Simulation summary

Task: estimate the HSE06 result for the Na_Al defect in w-aluminum nitride (charge -1, spin 1/2, about Cs symmetry, nucleus: N with 3 Al at 1.80 to 1.82 Å and 1 Na at 2.17 Å, 3.61 Å from the atom with the most spin, mean of 2 alike).
Answer: smallest-magnitude principal value of the ¹⁴N hyperfine tensor -0.43 MHz, intermediate-magnitude principal value of the ¹⁴N hyperfine tensor -0.45 MHz, ¹⁴N hyperfine A-tensor eigenvalue with the largest absolute value 3.36 MHz and core spin-polarisation contribution to the ¹⁴N Fermi contact term -1.18 MHz

Task: estimate the HSE06 result for Pd on Ga's site in wurtzite GaN (P63mc) (charge +1, spin 1, about C3v symmetry, nucleus: N with 1 Pd at 1.97 Å and 3 Ga at 2.00 Å, 1.97 Å from the atom with the most spin).
Answer: smallest-magnitude principal value of the ¹⁴N hyperfine tensor -2.70 MHz, intermediate-magnitude principal value of the ¹⁴N hyperfine tensor 3.20 MHz, ¹⁴N hyperfine A-tensor eigenvalue with the largest absolute value 3.20 MHz and core spin-polarisation contribution to the ¹⁴N Fermi contact term -0.06 MHz